DD-r2SCAN predicts that Al on La's site next to a vacancy of O in hexagonal La2O3 (space group P-3m1) (in its lowest form at each charge) (remark: not checked against measurements) has a lowest principal elastic dipole moment at charge +2 and EF = Ev (positive sign: defect expands the lattice) of -13.3 eV, a middle eigenvalue of the elastic dipole tensor, charge state +2, EF at the valence band maximum (positive for lattice expansion) of -9.4 eV and a P_max(q = +2, EF = E_VBM), largest eigenvalue of the elastic dipole tensor (positive = expansion) of 4.3 eV.
GGA-PBEsol predicts that a copper interstitial in sapphire (alumina) (minimum-energy geometry along the jump path) (remark: not checked against measurements) has a lowest principal elastic dipole moment at charge +1 and EF = Ev (positive sign: defect expands the lattice) of 10.7 eV, a middle eigenvalue of the elastic dipole tensor, charge state +1, EF at the valence band maximum (positive for lattice expansion) of 10.7 eV and a P_max(q = +1, EF = E_VBM), largest eigenvalue of the elastic dipole tensor (positive = expansion) of 26.3 eV.
DD-r2SCAN predicts that a hydrogen interstitial in GaN (gallium nitride) (most stable geometry for each charge state) (remark: not checked against measurements) has a lowest principal elastic dipole moment at charge +1 and EF = Ev (positive sign: defect expands the lattice) of 8.4 eV, a middle eigenvalue of the elastic dipole tensor, charge state +1, EF at the valence band maximum (positive for lattice expansion) of 8.4 eV and a P_max(q = +1, EF = E_VBM), largest eigenvalue of the elastic dipole tensor (positive = expansion) of 9.6 eV.
r²SCAN gives a substitutional zirconium impurity at the aluminum site next to a vacancy on the nitrogen sublattice in AlN (aluminum nitride) (most stable geometry for each charge state) (remark: not checked against measurements) a lowest principal elastic dipole moment at charge -1 and EF = Ev (positive sign: defect expands the lattice) of 2.1 eV, a middle eigenvalue of the elastic dipole tensor, charge state -1, EF at the valence band maximum (positive for lattice expansion) of 12.2 eV and a P_max(q = -1, EF = E_VBM), largest eigenvalue of the elastic dipole tensor (positive = expansion) of 16.4 eV.
HSE predicts that a magnesium interstitial in sinoite (disilicon dinitride oxide) (minimum-energy geometry along the jump path) (remark: not checked against measurements) has a lowest principal elastic dipole moment at charge +2 and EF = Ev (positive sign: defect expands the lattice) of -11.1 eV, a middle eigenvalue of the elastic dipole tensor, charge state +2, EF at the valence band maximum (positive for lattice expansion) of -11.1 eV and a P_max(q = +2, EF = E_VBM), largest eigenvalue of the elastic dipole tensor (positive = expansion) of -9.0 eV.
RPBE gives a substitutional zirconium impurity at the aluminum site in theta-copper dialuminide (remark: not checked against measurements) a minimum principal component of the elastic dipole tensor (positive = expansive) of -0.5 eV, a middle principal value of the elastic dipole tensor Pij (positive = expands the crystal) of 3.1 eV and a P1 (elastic dipole principal values ordered P1 ≥ P2 ≥ P3, positive for dilatation of the crystal) of 8.6 eV.
HSE predicts that a vacancy of B in BN (space group F-43m) (in its lowest form at each charge) (remark: not checked against measurements) has a lowest principal elastic dipole moment at charge -1 and EF = Ev (positive sign: defect expands the lattice) of 1.2 eV, a middle eigenvalue of the elastic dipole tensor, charge state -1, EF at the valence band maximum (positive for lattice expansion) of 1.8 eV and a P_max(q = -1, EF = E_VBM), largest eigenvalue of the elastic dipole tensor (positive = expansion) of 9.6 eV.
r²SCAN gives a carbon interstitial in W (tungsten) (minimum-energy geometry along the jump path) (remark: the same calculation in PBEsol missed its lab check) a minimum principal component of the elastic dipole tensor (positive = expansive) of 9.7 eV, a middle principal value of the elastic dipole tensor Pij (positive = expands the crystal) of 9.7 eV and a P1 (elastic dipole principal values ordered P1 ≥ P2 ≥ P3, positive for dilatation of the crystal) of 30.0 eV.